Pt2Pd3 (I4/mmm) by DFT-HSE06 → volume 15 Å³/atom